Relaxed structures from a DFT study of interstitial W in Al2O3 (R-3c)

They can include metastable forms and reference structures, such as a clean host or a free molecule. Learned potentials proposed many of the starting structures, and made any amorphous part.

A periodic cell (Al76O114W), relaxed in HSE06:
191
Lattice="4.7596 10.9917 -4.3321 7.1393 -9.6178 -4.3321 -11.8989 -1.374 -4.3321" pbc="T T T"
Al 0.002 -0.006 -11.083
Al 0 -2.753 -10.605
Al -2.364 1.383 -10.606
Al 2.375 1.373 -10.597
O -3.125 -5.379 -9.757
O -0.923 -4.125 -9.765
O -3.101 -2.869 -9.774
O 1.651 -2.848 -9.764
O -0.717 -1.269 -9.77
O 4.03 -1.266 -9.755
O -3.285 -0.026 -9.81
O 1.459 -0.003 -9.76
O -0.726 1.258 -9.76
O 4.025 1.254 -9.755
O -3.11 2.867 -9.775
O 1.651 2.854 -9.751
O -0.924 4.102 -9.757
O -3.111 5.381 -9.765
O 6.211 -0.012 -9.732
Al -4.767 -5.502 -8.909
Al -0.002 -5.49 -8.921
Al -2.34 -1.405 -8.909
Al 2.378 -1.378 -8.916
Al 7.145 -1.397 -8.915
Al 0.003 2.741 -8.909
Al 4.738 2.748 -8.915
Al -4.758 2.794 -8.909
Al -2.389 6.862 -8.921
Al -4.761 -0.003 -8.752
Al -4.761 -8.247 -8.432
Al -2.381 -4.134 -8.428
Al 2.384 -4.123 -8.439
Al 0.015 -0.004 -8.439
Al 4.745 -0.019 -8.433
Al 9.538 -0.007 -8.433
Al -2.373 4.123 -8.428
Al 2.377 4.119 -8.432
Al -4.766 8.244 -8.439
O -3.842 -9.622 -7.589
O -6.413 -8.359 -7.593
O -1.666 -8.356 -7.578
O -4.033 -6.776 -7.585
O 0.718 -6.755 -7.574
O -6.224 -5.512 -7.599
O -1.46 -5.5 -7.583
O 3.303 -5.496 -7.588
O -4.035 -4.277 -7.587
O 0.742 -4.246 -7.591
O 5.488 -4.234 -7.589
O -6.436 -2.654 -7.62
O -1.585 -2.68 -7.6
O 3.109 -2.64 -7.597
O 7.867 -2.639 -7.593
O -3.723 -1.581 -7.619
O 0.935 -1.379 -7.596
O 5.682 -1.384 -7.593
O 10.441 -1.376 -7.594
O -6.646 -0.114 -7.62
O -1.628 -0.129 -7.62
O 3.108 -0.117 -7.594
O 7.872 -0.123 -7.616
O 0.741 1.484 -7.599
O 5.477 1.482 -7.616
O 10.251 1.487 -7.593
O -3.914 1.684 -7.62
O 3.301 2.744 -7.593
O -6.219 2.773 -7.62
O -1.423 2.762 -7.587
O 8.065 2.753 -7.616
O 0.74 4.013 -7.585
O 5.48 4.008 -7.593
O -4.031 4.085 -7.6
O -6.418 5.618 -7.596
O -1.652 5.604 -7.584
O 3.109 5.602 -7.589
O -3.839 6.883 -7.591
O 0.925 6.853 -7.578
O -6.413 8.131 -7.597
O -1.653 8.118 -7.574
O -4.037 9.727 -7.588
Al 7.138 1.371 -6.891
Al -4.794 -2.811 -6.752
Al 0.032 -2.766 -6.751
Al 4.754 -2.753 -6.751
Al -7.176 1.428 -6.752
Al -2.313 1.372 -6.752
Al -4.765 5.528 -6.751
Al 4.758 5.497 -6.751
Al -7.145 -6.87 -6.746
Al -2.383 -6.872 -6.743
Al 2.376 -6.852 -6.742
Al 9.522 -2.749 -6.746
Al 2.378 1.366 -6.746
Al -0.002 5.49 -6.743
Al -2.398 9.602 -6.742
W -4.761 -0.003 -6.508
Al -4.757 -5.535 -6.265
Al -0.006 -5.501 -6.27
Al 4.762 -5.497 -6.265
Al -7.209 -1.379 -6.264
Al -2.346 -1.435 -6.264
Al 2.376 -1.378 -6.273
Al 7.14 -1.398 -6.274
Al -9.554 2.759 -6.265
Al -4.729 2.804 -6.264
Al 0.027 2.766 -6.265
Al 4.739 2.753 -6.274
Al -2.377 6.864 -6.27
Al 2.378 6.862 -6.265
Al 7.138 6.869 -6.273
Al 2.378 -9.621 -6.125
O 6.38 0.104 -5.478
O 6.419 2.661 -5.478
O 4.039 -9.733 -5.4
O 1.644 -8.127 -5.4
O 6.408 -8.133 -5.422
O -0.925 -6.875 -5.422
O 3.834 -6.867 -5.423
O -3.104 -5.624 -5.42
O 1.649 -5.612 -5.423
O 6.407 -5.611 -5.419
O -5.491 -4.092 -5.416
O -0.722 -4.025 -5.417
O 4.028 -4.016 -5.428
O -8.099 -2.769 -5.429
O -3.303 -2.779 -5.396
O 1.468 -2.76 -5.432
O 6.213 -2.755 -5.428
O -5.608 -1.691 -5.397
O -10.263 -1.49 -5.417
O -0.697 -1.511 -5.429
O 4.02 -1.499 -5.438
O -7.894 0.122 -5.396
O -2.876 0.107 -5.397
O 1.65 0.108 -5.433
O -10.457 1.372 -5.42
O -0.855 1.409 -5.416
O 3.826 1.366 -5.442
O -5.799 1.574 -5.397
O -3.086 2.647 -5.396
O 1.664 2.641 -5.425
O -7.937 2.673 -5.416
O -0.722 4.242 -5.42
O 4.028 4.234 -5.428
O -5.487 4.27 -5.429
O -3.298 5.505 -5.417
O 1.457 5.495 -5.419
O 6.212 5.506 -5.438
O -0.728 6.754 -5.422
O 4.027 6.757 -5.428
O 6.396 8.346 -5.432
O 1.656 8.351 -5.423
O 3.835 9.615 -5.423
Al 4.771 -8.232 -4.583
Al -2.374 -4.14 -4.577
Al 2.378 -4.125 -4.584
Al -9.537 -0.002 -4.577
Al 0.007 -0.008 -4.588
Al 4.713 -0.025 -4.577
Al -2.372 4.132 -4.577
Al 2.379 4.125 -4.577
Al 4.759 8.24 -4.584
Al -4.761 -0.003 -4.264
Al 2.371 -6.854 -4.101
Al -4.765 -2.801 -4.107
Al -0.002 -2.757 -4.107
Al 4.749 -2.765 -4.107
Al -7.182 1.399 -4.107
Al -2.337 1.392 -4.107
Al 2.37 1.375 -4.096
Al -0.001 5.492 -4.1
Al 4.75 5.508 -4.107
O 3.105 -5.387 -3.262
O 0.919 -4.127 -3.265
O -1.651 -2.867 -3.256
O 3.098 -2.875 -3.264
O 0.712 -1.274 -3.259
O 3.232 -0.041 -3.268
O 0.727 1.26 -3.251
O 3.074 2.879 -3.255
O 0.909 4.127 -3.253
O 3.099 5.392 -3.267
O -4.043 -1.293 -3.206
O -6.238 0.019 -3.206
O -1.449 0.002 -3.242
O -4.003 1.264 -3.206
O -1.643 2.866 -3.246
Al -2.362 -1.386 -2.41
Al 2.349 -1.399 -2.419
Al 0 2.745 -2.411
Al -0.001 0.002 -1.938

A periodic cell (Al76O114W, charge -1, net moment 1 μB), relaxed in HSE06:
191
Lattice="4.7596 10.9917 -4.3321 7.1393 -9.6178 -4.3321 -11.8989 -1.374 -4.3321" pbc="T T T"
Al 0.004 -0.018 -11.083
Al 0.011 -2.78 -10.61
Al -2.366 1.383 -10.607
Al 2.365 1.381 -10.587
O -2.801 -3.013 -9.988
O -3.28 -0.008 -9.873
O -3.099 -5.439 -9.763
O -0.808 -4.205 -9.778
O 1.661 -2.86 -9.758
O -0.705 -1.277 -9.785
O 4.014 -1.26 -9.754
O 1.457 -0.002 -9.754
O -0.721 1.269 -9.768
O -0.921 4.138 -9.752
O 6.207 -0.004 -9.701
O 3.995 1.258 -9.739
O -3.1 2.853 -9.743
O 1.642 2.865 -9.745
O -3.111 5.383 -9.747
Al -2.37 -1.44 -8.979
Al -4.745 -5.502 -8.904
Al 0.041 -5.516 -8.9
Al 2.374 -1.379 -8.913
Al 7.129 -1.409 -8.851
Al -4.74 2.709 -8.882
Al -0.004 2.756 -8.914
Al 4.726 2.759 -8.918
Al -2.374 6.873 -8.9
O -4.16 -1.983 -8.763
Al -4.773 -0.262 -8.832
Al -2.325 -4.165 -8.526
Al -4.761 -8.238 -8.417
Al 2.386 -4.111 -8.419
Al 0.007 -0.002 -8.447
Al 4.742 -0.017 -8.416
Al 9.544 -0.015 -8.426
Al -2.376 4.131 -8.422
Al 2.366 4.123 -8.424
Al -4.76 8.238 -8.429
O 5.452 1.54 -7.671
O -3.845 -9.623 -7.584
O -6.414 -8.35 -7.582
O -1.69 -8.343 -7.567
O -4.042 -6.763 -7.579
O 0.726 -6.752 -7.569
O -6.218 -5.487 -7.584
O -1.448 -5.505 -7.587
O 3.302 -5.481 -7.564
O -3.994 -4.267 -7.615
O 0.735 -4.231 -7.571
O 5.491 -4.234 -7.573
O -1.686 -2.655 -7.619
O 7.88 -2.668 -7.611
O -6.505 -2.642 -7.621
O 3.107 -2.635 -7.588
O 0.918 -1.386 -7.597
O 5.663 -1.402 -7.634
O -1.614 -0.115 -7.638
O 3.097 -0.112 -7.58
O 7.883 -0.128 -7.576
O 0.737 1.493 -7.6
O 10.263 1.488 -7.601
O -6.2 2.729 -7.571
O -1.427 2.769 -7.584
O 3.286 2.758 -7.582
O 8.06 2.77 -7.622
O -4.02 4.044 -7.577
O 0.731 4.022 -7.577
O 5.48 4.024 -7.581
O -6.377 5.593 -7.601
O -1.655 5.602 -7.57
O 3.11 5.597 -7.579
O -3.836 6.875 -7.586
O -6.395 8.124 -7.595
O -4.039 9.731 -7.586
O -6.554 -0.121 -7.547
O -3.935 1.609 -7.493
O 0.922 6.86 -7.547
O -1.657 8.122 -7.545
Al -4.674 -2.59 -7.185
Al 9.569 -2.808 -6.867
Al 7.1 1.394 -6.922
Al -0.027 -2.747 -6.751
Al 4.783 -2.722 -6.752
Al -7.126 -6.856 -6.73
Al -2.407 -6.849 -6.734
Al 2.378 -6.842 -6.716
Al -7.194 1.404 -6.721
Al -2.26 1.361 -6.742
Al 2.366 1.375 -6.744
Al -4.744 5.514 -6.74
Al -0.003 5.51 -6.733
Al 4.756 5.493 -6.738
Al -2.404 9.603 -6.718
W -4.649 -0.155 -6.515
Al -0.012 -5.485 -6.26
Al 2.355 -1.387 -6.275
Al -9.541 2.725 -6.256
Al 4.752 2.745 -6.266
Al 0.024 2.78 -6.264
Al -2.367 6.876 -6.258
Al 7.142 6.853 -6.257
Al 4.763 -5.481 -6.25
Al -4.767 -5.422 -6.249
Al -7.203 -1.409 -6.238
Al -2.43 -1.437 -6.208
Al -4.698 2.802 -6.229
Al 2.373 6.872 -6.246
Al 2.374 -9.617 -6.088
Al 7.258 -1.333 -6.094
O 6.104 0.213 -5.715
O 4.038 -9.724 -5.376
O 1.648 -8.099 -5.382
O 6.406 -8.126 -5.414
O -0.932 -6.863 -5.42
O 3.839 -6.851 -5.41
O -3.114 -5.611 -5.41
O 1.646 -5.597 -5.411
O 6.409 -5.605 -5.408
O -5.515 -4.002 -5.394
O -0.73 -4.017 -5.411
O 4.032 -4.008 -5.411
O -8.104 -2.77 -5.417
O 1.447 -2.753 -5.42
O 6.23 -2.742 -5.42
O -10.267 -1.494 -5.416
O -0.727 -1.502 -5.428
O 3.986 -1.511 -5.436
O -7.908 0.127 -5.389
O 1.632 0.108 -5.428
O -10.457 1.36 -5.412
O -5.721 1.445 -5.352
O -0.86 1.414 -5.416
O 3.782 1.397 -5.416
O -7.891 2.633 -5.408
O 1.647 2.647 -5.416
O 6.427 2.632 -5.446
O -3.078 2.668 -5.357
O -5.453 4.24 -5.398
O -0.721 4.243 -5.407
O 4.043 4.217 -5.416
O -3.291 5.511 -5.406
O 1.472 5.485 -5.41
O 6.233 5.471 -5.412
O -0.726 6.746 -5.414
O 4.044 6.733 -5.424
O 6.401 8.341 -5.433
O 1.651 8.358 -5.399
O 3.84 9.624 -5.424
O -3.236 -2.782 -5.261
O -2.914 0.166 -5.338
O -5.709 -1.403 -5.142
Al 4.769 -8.225 -4.574
Al 2.373 -4.11 -4.574
Al -9.546 -0.013 -4.566
Al -0.015 -0.008 -4.587
Al 4.65 -0.019 -4.604
Al -2.367 4.148 -4.557
Al 2.39 4.116 -4.58
Al 4.769 8.233 -4.597
Al -2.371 -4.148 -4.534
Al -4.759 -2.773 -4.171
Al -4.87 0.018 -4.206
Al 2.368 -6.84 -4.087
Al -0.009 -2.756 -4.097
Al 4.739 -2.766 -4.104
Al -7.209 1.396 -4.065
Al -2.366 1.41 -4.071
Al 2.341 1.379 -4.095
Al 0.004 5.488 -4.093
Al 4.802 5.478 -4.106
O 0.921 -4.132 -3.252
O 3.089 -2.872 -3.255
O 0.71 -1.267 -3.26
O 3.231 -0.015 -3.259
O 3.142 5.339 -3.282
O 3.366 8.212 -3.333
O 3.115 -5.381 -3.244
O -1.623 -2.87 -3.201
O -4.06 -1.253 -3.168
O -1.459 0.01 -3.232
O -4.026 1.28 -3.18
O 0.713 1.263 -3.245
O -1.644 2.873 -3.226
O 3.078 2.856 -3.243
O 0.92 4.114 -3.249
O -6.284 0.085 -3.097
Al -2.379 -1.383 -2.4
Al 2.345 -1.395 -2.416
Al -0.004 2.75 -2.398
Al -0.01 0.004 -1.933
